Calculated properties

Crystal & Space group & Case & experiment & Functional & Result \\
\hline
ordered Rb2Te0.5Se0.5 & P4/mmm, tetragonal & - & - & PBEsol+D3(BJ)-ATM & lowest optical phonon at the zone centre (negative if imaginary) 51.80 cm⁻¹ \\
ScAgCuIn & F-43m & - & - & PET-MAD-S 1.6 (machine-learned potential) & lowest optical phonon at the zone centre (negative if imaginary) 100.7 cm⁻¹ \\
GeS2 & I-42d, tetragonal & -1.5% isotropic strain within the (001) plane & - & r2SCAN & lowest optical phonon at the zone centre (negative if imaginary) 102.7 cm⁻¹ \\
Ca5NbO6 & C2/m, monoclinic & - & - & PBEsol & lowest optical phonon at the zone centre (negative if imaginary) 179.0 cm⁻¹ \\
Al3In4P6Sb & Cm, monoclinic & [001], [010] shear strain component = +3% & - & r2SCAN & lowest optical phonon at the zone centre (negative if imaginary) 55.63 cm⁻¹ \\
Na2PtSe2 & Cmc21, orthorhombic & under uniaxial strain of +2.4% in the [010] direction & - & PBEsol & lowest optical phonon at the zone centre (negative if imaginary) 20.58 cm⁻¹ \\
Lu6N3S2O & C2/m & - & - & PBEsol & lowest optical phonon at the zone centre (negative if imaginary) 87.72 cm⁻¹ \\
Fe5Sn & Cmmm, orthorhombic & - & - & r2SCAN & lowest optical phonon at the zone centre (negative if imaginary) 110.0 cm⁻¹ \\
ordered CuTe0.5S0.5 & Cmc21, orthorhombic & - & - & HSE06 & lowest optical phonon at the zone centre (negative if imaginary) 33.58 cm⁻¹ \\
AgPd2V & P4/mmm, tetragonal & - & - & optPBE-vdW & lowest optical phonon at the zone centre (negative if imaginary) 86.38 cm⁻¹ \\
Cd2PbSTe2 & P3m1, trigonal & - & - & r2SCAN & lowest optical phonon at the zone centre (negative if imaginary) 29.44 cm⁻¹; mean electronic relative permittivity 7.708; long-wavelength refractive index (mean over directions) 2.776 \\
V5Ga & Cmmm & - & - & r2SCAN & lowest optical phonon at the zone centre (negative if imaginary) 135.6 cm⁻¹ \\
HgSiSr & P63/mmc, hexagonal & - & - & PBEsol & lowest optical phonon at the zone centre (negative if imaginary) 42.27 cm⁻¹ \\
cubic BaF2 & - & +0.8% isotropic strain within the (110) plane & unstrained BaF2 (Fm-3m): thermal conductivity = 11.7 W/(m K) & PET-OMat-S (machine-learned potential) & lowest optical phonon at the zone centre (negative if imaginary) 163.4 cm⁻¹; mean lattice thermal conductivity at 300 K 4.340 W/(m K); mean lattice thermal conductivity at 300 K with a single isotope of each element 4.347 W/(m K) \\
AlAsPSc & R3m, rhombohedral & under biaxial strain of +1% in the (11-20) plane, other dimensions fixed & - & PBEsol & lowest optical phonon at the zone centre (negative if imaginary) 27.51 cm⁻¹; mean electronic relative permittivity 9.385; long-wavelength refractive index (mean over directions) 3.063 \\
GaH5Rb2 & I4mm, tetragonal & - & - & PBEsol & lowest optical phonon at the zone centre (negative if imaginary) -276.9 cm⁻¹; mean electronic relative permittivity 3.164; long-wavelength refractive index (mean over directions) 1.779 \\
AlAs3In3P & Pmm2, orthorhombic & - & - & PET-MAD-S 1.6 (machine-learned potential) & lowest optical phonon at the zone centre (negative if imaginary) 52.06 cm⁻¹ \\
NbW3 & Fm-3m & - & - & LDA & lowest optical phonon at the zone centre (negative if imaginary) 173.4 cm⁻¹ \\
Au2AgSn & Pm & - & - & PBEsol & lowest optical phonon at the zone centre (negative if imaginary) 36.37 cm⁻¹ \\
NaIn3P2Te2 & P-4m2 & -1% biaxial strain in the (001) plane & - & r2SCAN & lowest optical phonon at the zone centre (negative if imaginary) 24.23 cm⁻¹ \\
CaLaNiRh & Amm2, orthorhombic & - & - & PET-OMat-S (machine-learned potential) & lowest optical phonon at the zone centre (negative if imaginary) 78.47 cm⁻¹ \\
C5Mo2Si2Ta & P3m1, trigonal & - & - & r2SCAN & lowest optical phonon at the zone centre (negative if imaginary) 64.05 cm⁻¹ \\
CuIO6Sr & P312, trigonal & under uniaxial strain of +0.75% in the [1-100] direction & - & HSE06 & lowest optical phonon at the zone centre (negative if imaginary) 120.4 cm⁻¹ \\
FePtRhV & Pmmm, orthorhombic & [001] axis strained by +1%, remaining dimensions unchanged & - & PET-OMat-S (machine-learned potential) & lowest optical phonon at the zone centre (negative if imaginary) 95.57 cm⁻¹ \\